First-principles data

We ran LAK on r2SCAN geometries on an In atom (neighbours O at 2.10, 2.11, 2.12, 2.15 and 2.22 Å; nearest metal In at 3.16 Å; 2.55 Å from the defect) at an O vacancy (charge +1; the missing O was bonded to 4 In; nearest metals In at 2.0 Å, In at 2.3 Å, In at 2.6 Å, In at 3.4 Å and In at 3.9 Å) in amorphous indium gallium oxide with an atomic In:Ga ratio of 3:1 (remark: not checked against measurements; a learned potential made the glass; it may ionize in a larger cell; the isotropic part lacks core polarization; this form is never the stable one in HSE06) and found that its isotropic ¹¹⁵In HFCC is 166 MHz, its principal value of A(¹¹⁵In) with the smallest magnitude is 154 MHz, its intermediate-magnitude principal value of the ¹¹⁵In hyperfine tensor is 155 MHz and its ¹¹⁵In HFCC (largest-magnitude principal component) is 188 MHz.

When an In atom (neighbours O at 2.04, 2.08, 2.08 and 2.17 Å; nearest metal Zn at 3.04 Å; 2.03 Å from the defect) at an O vacancy (charge +1; the missing O was bonded to 3 In; nearest metals In at 1.8 Å, In at 2.0 Å, In at 2.2 Å, In at 3.6 Å and In at 3.6 Å) in amorphous indium zinc oxide with an atomic In:Zn ratio of 5:1 is calculated with HSE06 on r2SCAN geometries (remark: not checked against measurements; a learned potential made the glass; this method's Ga and In couplings were 30 to 70% too small in two measured radicals; the isotropic part lacks core polarization; this form is never the stable one in HSE06), the isotropic ¹¹⁵In HFCC is 210 MHz, the principal value of A(¹¹⁵In) with the smallest magnitude is 184 MHz, the intermediate-magnitude principal value of the ¹¹⁵In hyperfine tensor is 188 MHz and the ¹¹⁵In HFCC (largest-magnitude principal component) is 258 MHz.

We ran LAK on r2SCAN geometries on an In atom (neighbours O at 2.08, 2.13, 2.14, 2.25, 2.27 and 2.36 Å; nearest metal Ga at 2.79 Å; 4.49 Å from the defect) at an O vacancy (charge +1; the missing O was bonded to 2 In and 2 Zn; nearest metals In at 1.9 Å, In at 2.2 Å, Zn at 2.4 Å, Zn at 3.1 Å and Zn at 3.6 Å) in InGaZnO4 (amorphous, low density, 5.53 g/cm³) (remark: not checked against measurements; a learned potential made the glass; the isotropic part lacks core polarization; this form is never the stable one in HSE06) and found that its isotropic ¹¹⁵In HFCC is 74.9 MHz, its principal value of A(¹¹⁵In) with the smallest magnitude is 73.9 MHz, its intermediate-magnitude principal value of the ¹¹⁵In hyperfine tensor is 74.4 MHz and its ¹¹⁵In HFCC (largest-magnitude principal component) is 76.5 MHz.

When an In atom (neighbours O at 2.11, 2.12, 2.15, 2.16, 2.21 and 2.43 Å; nearest metal Ga at 2.94 Å; 4.99 Å from the defect) at an O vacancy (charge +1; the missing O was bonded to 1 In and 2 Ga; nearest metals Ga at 1.7 Å, In at 1.9 Å, Ga at 2.6 Å, Ga at 3.3 Å and In at 3.4 Å) in amorphous In-Ga oxide (In:Ga = 1:1) is calculated with r2SCAN meta-GGA (remark: not checked against measurements; a learned potential made the glass; this method's Ga and In couplings were 30 to 70% too small in two measured radicals; the isotropic part lacks core polarization; this form is never the stable one in HSE06), the isotropic ¹¹⁵In HFCC is 48.5 MHz, the principal value of A(¹¹⁵In) with the smallest magnitude is 46.5 MHz, the intermediate-magnitude principal value of the ¹¹⁵In hyperfine tensor is 46.8 MHz and the ¹¹⁵In HFCC (largest-magnitude principal component) is 52.1 MHz.

We ran r2SCAN meta-GGA on an In atom (neighbours O at 2.07, 2.13, 2.13, 2.19 and 2.48 Å; nearest metal Ga at 3.09 Å; 4.04 Å from the defect) at an O vacancy holding two H (charge +1; as H2; the missing O was bonded to 1 In, 2 Ga and 1 Zn; nearest metals Ga at 2.1 Å, Ga at 2.3 Å, In at 2.4 Å, Zn at 2.8 Å and Ga at 3.4 Å) in a-InGaZnO (In:Ga:Zn = 2:3:1) (remark: not checked against measurements; a learned potential made the glass; this method's Ga and In couplings were 30 to 70% too small in two measured radicals; the isotropic part lacks core polarization; this form is never the stable one in HSE06) and found that its isotropic ¹¹⁵In HFCC is 103 MHz, its principal value of A(¹¹⁵In) with the smallest magnitude is 102 MHz, its intermediate-magnitude principal value of the ¹¹⁵In hyperfine tensor is 102 MHz and its ¹¹⁵In HFCC (largest-magnitude principal component) is 103 MHz.

When an In atom (neighbours O at 2.02, 2.05 and 2.07 Å; nearest metal Zn at 3.10 Å; 1.91 Å from the defect) with the most spin in its sphere at an O vacancy (charge +1; the missing O was bonded to 1 In and 2 Zn; nearest metals Zn at 1.8 Å, In at 1.9 Å, Zn at 1.9 Å, Zn at 2.9 Å and In at 3.0 Å) in a-InGaZnO (In:Ga:Zn = 1:1:4) is calculated with r2SCAN meta-GGA (remark: not checked against measurements; a learned potential made the glass; this method's Ga and In couplings were 30 to 70% too small in two measured radicals; the isotropic part lacks core polarization; this form is never the stable one in HSE06), the isotropic ¹¹⁵In HFCC is 1159 MHz, the principal value of A(¹¹⁵In) with the smallest magnitude is 1092 MHz, the intermediate-magnitude principal value of the ¹¹⁵In hyperfine tensor is 1094 MHz and the ¹¹⁵In HFCC (largest-magnitude principal component) is 1291 MHz.

We ran LAK on r2SCAN geometries on an In atom (neighbours O at 2.10, 2.15, 2.16, 2.21, 2.24 and 2.28 Å; nearest metal Ga at 2.99 Å; 3.65 Å from the defect) at an O vacancy (charge +1; the missing O was bonded to 1 In, 1 Ga and 1 Zn; nearest metals Zn at 2.1 Å, In at 2.4 Å, Ga at 2.4 Å, Ga at 2.6 Å and Zn at 3.2 Å) in a-InGaZnO (In:Ga:Zn = 3:2:1) (remark: not checked against measurements; a learned potential made the glass; the isotropic part lacks core polarization; this form is never the stable one in HSE06) and found that its isotropic ¹¹⁵In HFCC is 38.5 MHz, its principal value of A(¹¹⁵In) with the smallest magnitude is 37.3 MHz, its intermediate-magnitude principal value of the ¹¹⁵In hyperfine tensor is 37.7 MHz and its ¹¹⁵In HFCC (largest-magnitude principal component) is 40.3 MHz.

When an In atom (neighbours O at 2.10, 2.12, 2.14, 2.22, 2.26 and 2.28 Å; nearest metal Ga at 2.93 Å; 4.94 Å from the defect) at an O vacancy (charge +1; the missing O was bonded to 3 In and 1 Zn; nearest metals In at 2.0 Å, In at 2.3 Å, Zn at 2.4 Å, In at 2.4 Å and Zn at 3.2 Å) in a-InGaZnO (In:Ga:Zn = 4:1:1) is calculated with r2SCAN meta-GGA (remark: not checked against measurements; a learned potential made the glass; it may ionize in a larger cell; this method's Ga and In couplings were 30 to 70% too small in two measured radicals; the isotropic part lacks core polarization; this form is never the stable one in HSE06), the isotropic ¹¹⁵In HFCC is 98.0 MHz, the principal value of A(¹¹⁵In) with the smallest magnitude is 96.0 MHz, the intermediate-magnitude principal value of the ¹¹⁵In hyperfine tensor is 96.0 MHz and the ¹¹⁵In HFCC (largest-magnitude principal component) is 103 MHz.

We ran LAK on r2SCAN geometries on an In atom (neighbours O at 2.18, 2.19, 2.20, 2.21, 2.24 and 2.27 Å; nearest metal Ga at 2.98 Å; 5.17 Å from the defect) at an O vacancy (charge +1; the missing O was bonded to 1 In and 2 Ga; nearest metals Ga at 1.8 Å, Ga at 2.3 Å, In at 3.3 Å, In at 3.3 Å and Ga at 3.5 Å) in a-InGaZnO (In:Ga:Zn = 1:2:1) (remark: not checked against measurements; a learned potential made the glass; the isotropic part lacks core polarization; this form is never the stable one in HSE06) and found that its isotropic ¹¹⁵In HFCC is 42.2 MHz, its principal value of A(¹¹⁵In) with the smallest magnitude is 41.3 MHz, its intermediate-magnitude principal value of the ¹¹⁵In hyperfine tensor is 41.5 MHz and its ¹¹⁵In HFCC (largest-magnitude principal component) is 43.9 MHz.

When an In atom (neighbours O at 2.07, 2.10, 2.16, 2.21, 2.41 and 2.47 Å; nearest metal Ga at 2.88 Å; 4.02 Å from the defect) at an O vacancy (charge +1; the missing O was bonded to 1 In and 2 Ga; nearest metals Ga at 1.7 Å, In at 2.1 Å, Ga at 2.5 Å, In at 3.1 Å and Ga at 3.6 Å) in amorphous In-Ga oxide (In:Ga = 1:2) is calculated with r2SCAN meta-GGA (remark: not checked against measurements; a learned potential made the glass; this method's Ga and In couplings were 30 to 70% too small in two measured radicals; the isotropic part lacks core polarization; this form is never the stable one in HSE06), the isotropic ¹¹⁵In HFCC is 122 MHz, the principal value of A(¹¹⁵In) with the smallest magnitude is 120 MHz, the intermediate-magnitude principal value of the ¹¹⁵In hyperfine tensor is 120 MHz and the ¹¹⁵In HFCC (largest-magnitude principal component) is 125 MHz.

When an In atom (neighbours O at 2.11, 2.12, 2.13, 2.13, 2.33 and 2.35 Å; nearest metal Ga at 3.06 Å; 3.94 Å from the defect) at interstitial H (charge 0; as H on metal; nearest metals Zn at 1.6 Å, Zn at 1.7 Å, Zn at 1.9 Å, Zn at 3.2 Å and Zn at 3.2 Å) in a-InGaZnO (In:Ga:Zn = 2:1:3) is calculated with r2SCAN meta-GGA (remark: a learned potential made the glass; the structure isn't a minimum in HSE06; this method's Ga and In couplings were 30 to 70% too small in two measured radicals; the isotropic part lacks core polarization; this form is never the stable one in HSE06), the isotropic ¹¹⁵In HFCC is -78.0 MHz, the principal value of A(¹¹⁵In) with the smallest magnitude is -70.0 MHz, the intermediate-magnitude principal value of the ¹¹⁵In hyperfine tensor is -81.0 MHz and the ¹¹⁵In HFCC (largest-magnitude principal component) is -83.0 MHz.

When an In atom (neighbours O at 2.06, 2.08, 2.15, 2.18 and 2.40 Å; nearest metal Zn at 3.03 Å; 3.04 Å from the defect) at interstitial H (charge 0; as H on metal; nearest metals Zn at 2.2 Å, In at 2.5 Å, In at 2.6 Å, In at 2.9 Å and Zn at 3.0 Å) in amorphous In-Zn oxide (In:Zn = 1:2) is calculated with HSE06 on r2SCAN geometries (remark: a learned potential made the glass; the structure isn't a minimum in HSE06; this method's Ga and In couplings were 30 to 70% too small in two measured radicals; the isotropic part lacks core polarization; this form is never the stable one in HSE06), the isotropic ¹¹⁵In HFCC is -35.4 MHz, the principal value of A(¹¹⁵In) with the smallest magnitude is -34.5 MHz, the intermediate-magnitude principal value of the ¹¹⁵In hyperfine tensor is -35.1 MHz and the ¹¹⁵In HFCC (largest-magnitude principal component) is -36.6 MHz.

When an In atom (neighbours O at 2.11, 2.16, 2.18 and 2.28 Å; nearest metal In at 3.16 Å; 3.2 Å from the defect) with the most spin in its sphere at an O vacancy (charge +1; the missing O was bonded to 2 In and 2 Zn; nearest metals In at 2.0 Å, Zn at 2.2 Å, Zn at 2.6 Å, In at 3.2 Å and In at 3.5 Å) in amorphous In-Ga-Zn oxide (In:Ga:Zn = 4:2:3) is calculated with HSE06 on r2SCAN geometries (remark: not checked against measurements; a learned potential made the glass; it may ionize in a larger cell; this method's Ga and In couplings were 30 to 70% too small in two measured radicals; the isotropic part lacks core polarization; this form is never the stable one in HSE06), the isotropic ¹¹⁵In HFCC is 4141 MHz, the principal value of A(¹¹⁵In) with the smallest magnitude is 4098 MHz, the intermediate-magnitude principal value of the ¹¹⁵In hyperfine tensor is 4110 MHz and the ¹¹⁵In HFCC (largest-magnitude principal component) is 4217 MHz.

We ran HSE06 on r2SCAN geometries on an In atom (neighbours O at 2.09, 2.12, 2.19, 2.19, 2.25 and 2.29 Å; nearest metal Ga at 2.77 Å; 2.64 Å from the defect) at interstitial H (charge 0; as H on metal; nearest metals Zn at 1.7 Å, In at 2.6 Å, In at 2.7 Å, Zn at 3.0 Å and Ga at 3.0 Å) in a-InGaZnO (In:Ga:Zn = 3:1:2) (remark: a learned potential made the glass; the structure isn't a minimum in HSE06; this method's Ga and In couplings were 30 to 70% too small in two measured radicals; the isotropic part lacks core polarization; this form is never the stable one in HSE06) and found that its isotropic ¹¹⁵In HFCC is -81.6 MHz, its principal value of A(¹¹⁵In) with the smallest magnitude is -79.6 MHz, its intermediate-magnitude principal value of the ¹¹⁵In hyperfine tensor is -80.6 MHz and its ¹¹⁵In HFCC (largest-magnitude principal component) is -84.7 MHz.

We ran HSE06 on r2SCAN geometries on an In atom (neighbours O at 2.05, 2.10, 2.11, 2.24 and 2.27 Å; nearest metal Ga at 3.03 Å; 4.26 Å from the defect) at an O vacancy (charge +1; the missing O was bonded to 1 In and 2 Zn; nearest metals In at 2.0 Å, Zn at 2.0 Å, Zn at 2.5 Å, In at 3.4 Å and In at 3.4 Å) in a-InGaZnO (In:Ga:Zn = 1:3:2) (remark: not checked against measurements; a learned potential made the glass; this method's Ga and In couplings were 30 to 70% too small in two measured radicals; the isotropic part lacks core polarization; this form is never the stable one in HSE06) and found that its isotropic ¹¹⁵In HFCC is 43.0 MHz, its principal value of A(¹¹⁵In) with the smallest magnitude is 42.5 MHz, its intermediate-magnitude principal value of the ¹¹⁵In hyperfine tensor is 42.9 MHz and its ¹¹⁵In HFCC (largest-magnitude principal component) is 43.6 MHz.

When an In atom (neighbours O at 2.06, 2.09, 2.13, 2.23 and 2.26 Å; nearest metal Ga at 3.04 Å; 2.41 Å from the defect) at an O vacancy (charge +1; the missing O was bonded to 3 In and 1 Zn; nearest metals In at 1.9 Å, Zn at 2.2 Å, In at 2.3 Å, In at 2.4 Å and Ga at 3.3 Å) in a-InGaZnO (In:Ga:Zn = 2:1:1) is calculated with r2SCAN meta-GGA (remark: not checked against measurements; a learned potential made the glass; this method's Ga and In couplings were 30 to 70% too small in two measured radicals; the isotropic part lacks core polarization; this form is never the stable one in HSE06), the isotropic ¹¹⁵In HFCC is 531 MHz, the principal value of A(¹¹⁵In) with the smallest magnitude is 504 MHz, the intermediate-magnitude principal value of the ¹¹⁵In hyperfine tensor is 507 MHz and the ¹¹⁵In HFCC (largest-magnitude principal component) is 584 MHz.

When an In atom (neighbours O at 2.12, 2.16, 2.20, 2.23 and 2.25 Å; nearest metal Ga at 3.04 Å; 2.1 Å from the defect) with the most spin in its sphere at an O vacancy (charge +1; the missing O was bonded to 1 In and 2 Ga; nearest metals Ga at 2.0 Å, In at 2.1 Å, Ga at 2.6 Å, Ga at 2.9 Å and In at 3.6 Å) in amorphous indium gallium oxide with an atomic In:Ga ratio of 2:1 is calculated with HSE06 on r2SCAN geometries (remark: not checked against measurements; a learned potential made the glass; the structure isn't a minimum in HSE06; it may ionize in a larger cell; this method's Ga and In couplings were 30 to 70% too small in two measured radicals; the isotropic part lacks core polarization; this form is never the stable one in HSE06), the isotropic ¹¹⁵In HFCC is 2546 MHz, the principal value of A(¹¹⁵In) with the smallest magnitude is 2491 MHz, the intermediate-magnitude principal value of the ¹¹⁵In hyperfine tensor is 2495 MHz and the ¹¹⁵In HFCC (largest-magnitude principal component) is 2652 MHz.

When an In atom (neighbours O at 2.09, 2.12, 2.19, 2.28 and 2.32 Å; nearest metal Zn at 2.91 Å; 2.0 Å from the defect) at an O vacancy (charge +1; the missing O was bonded to 2 In and 1 Zn; nearest metals In at 1.9 Å, In at 2.0 Å, Zn at 2.1 Å, Zn at 3.4 Å and Zn at 3.4 Å) in amorphous indium zinc oxide with an atomic In:Zn ratio of 1:1 is calculated with LAK on r2SCAN geometries (remark: not checked against measurements; a learned potential made the glass; it may ionize in a larger cell; the isotropic part lacks core polarization; this form is never the stable one in HSE06), the isotropic ¹¹⁵In HFCC is 529 MHz, the principal value of A(¹¹⁵In) with the smallest magnitude is 499 MHz, the intermediate-magnitude principal value of the ¹¹⁵In hyperfine tensor is 504 MHz and the ¹¹⁵In HFCC (largest-magnitude principal component) is 584 MHz.

We ran r2SCAN meta-GGA on an In atom (neighbours O at 2.10, 2.11, 2.17, 2.24 and 2.25 Å; nearest metal In at 3.10 Å; 3.14 Å from the defect) at an O vacancy (charge +1; the missing O was bonded to 2 Ga and 1 Zn; nearest metals Ga at 1.7 Å, Zn at 2.0 Å, Ga at 2.3 Å, Zn at 3.0 Å and In at 3.1 Å) in a-InGaZnO (In:Ga:Zn = 2:1:2) (remark: not checked against measurements; a learned potential made the glass; it may ionize in a larger cell; this method's Ga and In couplings were 30 to 70% too small in two measured radicals; the isotropic part lacks core polarization; this form is never the stable one in HSE06) and found that its isotropic ¹¹⁵In HFCC is 101 MHz, its principal value of A(¹¹⁵In) with the smallest magnitude is 101 MHz, its intermediate-magnitude principal value of the ¹¹⁵In hyperfine tensor is 101 MHz and its ¹¹⁵In HFCC (largest-magnitude principal component) is 102 MHz.

We ran HSE06 on r2SCAN geometries on an In atom (neighbours O at 2.10, 2.11, 2.27 and 2.31 Å; nearest metal Zn at 3.11 Å; 1.95 Å from the defect) with the most spin in its sphere at an O vacancy (charge +1; the missing O was bonded to 2 In and 2 Zn; nearest metals In at 2.0 Å, Zn at 2.0 Å, In at 2.5 Å, Zn at 2.6 Å and Zn at 3.5 Å) in a-InGaZnO (In:Ga:Zn = 1:1:2) (remark: not checked against measurements; a learned potential made the glass; this method's Ga and In couplings were 30 to 70% too small in two measured radicals; the isotropic part lacks core polarization; this form is never the stable one in HSE06) and found that its isotropic ¹¹⁵In HFCC is 4882 MHz, its principal value of A(¹¹⁵In) with the smallest magnitude is 4765 MHz, its intermediate-magnitude principal value of the ¹¹⁵In hyperfine tensor is 4766 MHz and its ¹¹⁵In HFCC (largest-magnitude principal component) is 5116 MHz.

When an In atom (neighbours O at 2.09, 2.12, 2.17, 2.22, 2.24 and 2.32 Å; nearest metal Ga at 3.21 Å; 3.74 Å from the defect) at an O vacancy holding one H (charge 0; as H on metal; the missing O was bonded to 1 In and 2 Ga; nearest metals In at 1.9 Å, Ga at 2.0 Å, Ga at 2.3 Å, Ga at 3.2 Å and Ga at 3.6 Å) in amorphous indium gallium oxide with an atomic In:Ga ratio of 1:5 is calculated with HSE06 on r2SCAN geometries (remark: not checked against measurements; a learned potential made the glass; this method's Ga and In couplings were 30 to 70% too small in two measured radicals; the isotropic part lacks core polarization; this form is never the stable one in HSE06), the isotropic ¹¹⁵In HFCC is -22.4 MHz, the principal value of A(¹¹⁵In) with the smallest magnitude is -22.0 MHz, the intermediate-magnitude principal value of the ¹¹⁵In hyperfine tensor is -22.2 MHz and the ¹¹⁵In HFCC (largest-magnitude principal component) is -23.0 MHz.